Calculated properties

single Au adatom at a square-microfacet (A-type) step on the Hf(0001) surface
functional: transition-state theory on r2SCAN+rVV10 with PBEsol's prefactor
remark: this method missed its lab check on barriers; the slab's magnetism may be an artefact
Γ_edge per path for hops along the step foot at 25 °C: 11000 s⁻¹
Γ_edge per path for hops along the step foot at 100 °C: 510000 s⁻¹
Γ_edge per path for hops along the step foot at 250 °C: 3.9e+07 s⁻¹
Γ_edge per path for hops along the step foot at 400 °C: 4.3e+08 s⁻¹

wurtzite GaN (space group P63mc, #186), S-on-N substitution neighboring a Li-on-Ga substitution, charge +1, spin 1, about Cs symmetry, nucleus: N with 4 Ga at 1.94 to 1.96 Å, 3.0 Å from the atom with the most spin, mean of 2 alike
functional: HSE06 hybrid DFT
smallest-magnitude principal value of the ¹⁴N hyperfine tensor: 0.37 MHz
nitrogen-14 hyperfine interaction tensor eigenvalue with the middle absolute value: 0.39 MHz
A(¹⁴N) principal value (largest in magnitude): 4.07 MHz
core spin-polarisation contribution to the ¹⁴N Fermi contact term: -1.18 MHz

Nb impurity at the (11-21) symmetric tilt boundary with [1-100] tilt axis in hexagonal close-packed Ru, areal solute density 1/0.84 nm⁻²
functional: GGA-PBEsol
remark: the same calculation in r2SCAN missed its lab check
solute segregation energy to the lowest-energy site from a substitutional site in bulk Ru (negative if bound): -0.36 eV

Si (space group Fd-3m, #227), substitutional Zn on the Si site at the 30° Shockley partial dislocation, Burgers vector 1/6⟨112⟩, line along ⟨110⟩, glide plane (111), core structure: glide set, with its core atoms paired along the line, one defect per 15.4 Å of line
functional: r2SCAN meta-GGA
remark: not checked against measurements
ε(0/-1) − E_VBM,bulk at the core: 0.46 eV
charge transition level ε(+1/0) in the bulk, relative to the VBM: 0.01 eV
charge transition level ε(0/-1) in the bulk, relative to the VBM: 0.16 eV
charge transition level ε(-1/-2) in the bulk, relative to the VBM: 0.45 eV

hydroxyl-covered monoclinic HfO2(-111) with OH densities of 2.3 nm⁻² (terminal) and 2.3 nm⁻² (bridging), Cl atom (bonded to Hf, and to Hf of the surface) of intact adsorbed HfCp2Cl2, areal coverage of 0.76 per square nanometer
functional: r2SCAN+rVV10
bond length d(Cl-Hf): 2.76 Å
length of the Cl-Hf bond to the substrate: 2.62 Å
perpendicular height above the outermost heavy atom of the adsorbate-free substrate: 0.7 Å

rutile SnO2, Sn vacancy neighboring a Sb-on-Sn substitution, -2 charge state, S = 1/2, symmetry close to C1
functional: HSE06 hybrid DFT
remark: not fully relaxed
total spin-up minus spin-down population of the O atoms: 1.01 electrons
total spin-up minus spin-down population of the Sb atoms: 0.00 electrons
total spin-up minus spin-down population of the Sn atoms: -0.01 electrons

YCoGe2 (space group Cmcm, #63), (110) surface orientation, in-plane transport direction orthogonal to [001], no grain boundaries, purely diffuse surface scattering
functional: r2SCAN + a Boltzmann size-effect model
remark: not checked against measurements; its bulk resistivity comes from a calculation that missed its lab check
ρ(295 K) of a square wire, w = h = 5 nm: 153 μΩ cm
ρ(295 K) of a square wire, w = h = 10 nm: 102 μΩ cm
ρ(295 K) of a square wire, w = h = 20 nm: 76.9 μΩ cm

α-cristobalite SiO2(101) with 4.9 single silanols per nm², band of the O-H stretch of weakly hydrogen-bonded OH bonded to Si (the higher in wavenumber of 2 such; 2 modes per cell) at the reacting site before the step O-H* + SiMe2(NMe2)2 → O-SiMe(NMe2)2* + CH4, 1.6 nm² cell
functional: GGA-PBEsol
avg. bond length (stretching bonds): 0.979 Å

w-Al0.67Sc0.33N(0001) capacitor (Pt(111) electrodes, shorted, V = 0), 8 cation planes thick, ordered alloy with zigzag chains of the rarer cation, fcc Pt strained to fit the film, abrupt single-domain model, with Ti in place of the metal of the electrode's first plane at its top interface
functional: LDA on r2SCAN+rVV10 geometries
remark: not checked against measurements; an electrode reconstructed; such voltages were far off in lab checks, mostly with the wrong sign
top-minus-bottom electron barrier asymmetry at D = 0, expressed as a voltage: -1.12 V

bond scission of adsorbed CH3NH2 that gives CH3* and NH2* on the Al-terminated (10-11) surface of Ni2Al3
functional: r2SCAN+rVV10//rev-vdW-DF2
remark: not checked against measurements
reaction energy for separately adsorbed reactants and products: -1.66 eV

gaseous IrO2(OH), name: hydroxodioxoiridium
functional: binary-encounter-Bethe (BEB) theory on G0W0 levels//ωB97X-D3(BJ)
remark: not checked against measurements
total electron-impact ionization cross section at 12 eV: 0.163 Å²
total electron-impact ionization cross section at 15 eV: 0.947 Å²
total electron-impact ionization cross section at 20 eV: 2.95 Å²
total electron-impact ionization cross section at 30 eV: 6.04 Å²
total electron-impact ionization cross section at 50 eV: 8.96 Å²
total electron-impact ionization cross section at 70 eV: 9.91 Å²

a-InGaZnO (In:Ga:Zn = 1:2:1), In atom (bonded to 5 O; 3.93 Å from the defect) at interstitial H (charge +1; as a hydroxyl; nearest metals Ga at 2.5 Å, Ga at 2.5 Å, Zn at 2.9 Å, In at 3.0 Å and In at 3.9 Å)
functional: r2SCAN meta-GGA
remark: such values missed their lab check, which had only other elements; a learned potential made the glass; the sign means little, as η is near 1
¹¹⁵In quadrupolar coupling constant C_Q: -148 MHz
quadrupolar asymmetry parameter ηQ: 0.96

NiAl (space group Pm-3m, #221), random distribution of Pd on the Ni sublattice, defect-to-lattice-site ratio 25.0:100, corresponding to 50% of the nickel positions
functional: r2SCAN on PBEsol geometries
electronic density of states at the Fermi energy, N(EF): 0.34 states/(eV atom)

amorphous oxide of Ga and Zn in the atomic ratio 1:1, O atom (neighbours Ga at 1.84 Å (which has 3 O), Ga at 1.90 Å (4 O), Zn at 1.96 Å (4 O); 2.84 Å from the defect) at an O vacancy holding one H (charge +1; as H on metal; the missing O was bonded to 1 Ga and 3 Zn; nearest metals Ga at 1.9 Å, Zn at 2.1 Å, Zn at 2.7 Å, Ga at 2.8 Å and Zn at 3.1 Å)
functional: HSE06 ΔSCF on r2SCAN geometries
remark: not checked against measurements; a learned potential made the glass; without the cell's charged background, about 0.2 eV higher per unit of positive charge
O 1s core-level binding energy shift relative to the O average in the defect-free film: 0.19 eV

amorphous oxide of Ga and Zn in the atomic ratio 1:2, O atom (bonded to 1 Ga and 2 Zn; 3.43 Å from the defect) at interstitial H (charge -1; as a hydroxyl; nearest metals Ga at 2.4 Å, Zn at 2.4 Å, Zn at 2.5 Å, Zn at 2.6 Å and Zn at 2.7 Å)
functional: HSE06 on r2SCAN geometries
remark: such values missed their lab check; a learned potential made the glass; metals trap two of the electrons, and in HSE06 such forms are almost never as stable as charge +1; the sign means little, as η is near 1
C_Q (e²qQ/h) of ¹⁷O: -4.68 MHz

A-La2O3, Fe-on-La substitution, μ_tot(q = +2) = 7 μB, μ_tot(q = +1) = 6 μB
functional: DD-r2SCAN
remark: such values missed their lab check
vertical photoluminescence energy for electron capture at charge +2: 3.55 eV
E_opt (vertical), electron photoionization to the conduction band from charge +1: 5.97 eV